Calculated properties

Compound & Symmetry & System & Method & Heat of formation [eV atom⁻¹] & experiment \\
\hline
CaZnO2 & Pnma, orthorhombic & - & r2SCANh & -2.40 & - \\
Ta2MnFe3 & P6_3/mmc, hexagonal & - & DFT (PBEsol) & -0.25 & - \\
La2Mn3Cu9As7 & P-6 & - & r2SCAN meta-GGA & -0.48 & - \\
ordered ZnTe0.2Se0.8 & R3m, rhombohedral & - & r2SCAN+rVV10 & -0.75 & - \\
NaMn3S6 & P-3m1, trigonal & - & r2SCAN+rVV10 & -0.90 & - \\
Ni3IrTe8 & C2/m & - & r2SCAN+rVV10 & -0.26 & - \\
chalcopyrite MgSiN2 & I-42d & - & r2SCAN meta-GGA & -1.34 & - \\
La3Pd4Ge4 & Immm, orthorhombic & - & r2SCAN meta-GGA & -0.91 & - \\
Mg(BF4)F & C2/c, monoclinic & - & r2SCAN meta-GGA & -3.39 & - \\
Sr3(AsO4)2 & R-3m & - & HSE06 hybrid DFT & -2.37 & formation enthalpy = -2.6446 eV/atom (298 K) \\
ordered MgSe0.5S0.5 & R-3m, rhombohedral & - & r2SCAN+rVV10 & -1.57 & - \\
Sc2NiSi & Amm2, orthorhombic & - & r2SCAN meta-GGA & -0.68 & - \\
Cu2AlBS4 & I-4 & - & r2SCAN meta-GGA & -0.70 & - \\
CsLiCd3S4 & Cm, monoclinic & NM calculation & r2SCANh & -1.07 & - \\
Sr2Ni3Sn5 & Ibam, orthorhombic & - & r2SCAN meta-GGA & -0.42 & - \\
antifluorite Rh2As & - & - & r2SCAN meta-GGA & -0.53 & - \\
LaFeSi & P4/nmm, tetragonal & - & r2SCAN meta-GGA & -0.48 & - \\
BaBe2P2 & I4/mmm & - & r2SCAN meta-GGA & -0.86 & - \\
MnAu3 & P63/mmc & - & r2SCAN meta-GGA & -0.21 & - \\
NaCuHfSe3 & Pnma, orthorhombic & - & r2SCAN meta-GGA & -1.22 & - \\
rock-salt scandium monobismuthide & Fm-3m, cubic & - & r2SCAN+rVV10 & -0.86 & - \\
Ti4H5 & P-42m, tetragonal & - & r2SCAN meta-GGA & -0.45 & - \\
LaCCl & C2/m, monoclinic & - & r2SCAN+rVV10 & -1.54 & - \\
SrY2Si3O10 & P-1, triclinic & - & r2SCAN meta-GGA & -3.44 & - \\
Sr2Sn & Pnma, orthorhombic & - & HSEsol & -0.72 & - \\
YAuS2 & R-3m & - & HSE06 hybrid DFT & -1.49 & - \\
SrMn2Sb2 & I4/mmm, tetragonal & - & r2SCAN meta-GGA & -0.66 & - \\
CaCo4(TeO3)4Cl2 & C2/c, monoclinic & - & HSE06+D3 & -1.44 & - \\
La2Ge2Si & Cmcm, orthorhombic & - & r2SCAN meta-GGA & -0.80 & - \\
Bi2O5 & C2/c, monoclinic & - & r2SCAN meta-GGA & -0.73 & - \\
In3AlP4 & I-42m & - & r2SCAN meta-GGA & -0.47 & - \\
barium sulphate & I4_1/amd, tetragonal & - & r2SCAN meta-GGA & -2.41 & BaSO4 (Pnma): formation enthalpy = -1465 kJ/mol (298.15 K) \\